- BaAgCu2 (R-3m): r²SCAN density of states within about 0.2 eV of the Fermi level 0.409 states/eV per atom, mean Fermi velocity 5.610 10⁵ m/s
- Sr5O4Se (C2/m): HSE calculated band gap 2.95 eV
- IrNdSb (I4₁md): HSE calculated band gap 0.00 eV
- Ni4B (R-3m): SevenNet-0 (machine-learned potential) (remark: without LO-TO splitting) top optical phonon 740 cm-1
- RuO2 (P42/mnm): OFR2 density of states within about 0.2 eV of the Fermi level 0.553 states/eV per atom
- W₂LaSiGeC (P4mm): r²SCAN density of states within about 0.2 eV of the Fermi level 0.364 states/eV per atom, shear modulus (Hill average) 116.0 GPa, Young's modulus (Hill average) 286.3 GPa, elastic constant C11 416.9 GPa, elastic constant C12 83.24 GPa, elastic constant C13 88.10 GPa
- K₂CsAsO₄ (I4̄2m): HSE lattice constant a 6.407 Å, lattice constant c 8.038 Å, density 3.523 g/cm³, mean distance to the nearest neighbour 2.134 Å, shortest distance from Cs to its first shell of neighbours 3.272 Å, longest distance from Cs to its first shell of neighbours 3.361 Å
- AuCs₂As (Cmcm): r²SCAN volume 37.1 Å³/atom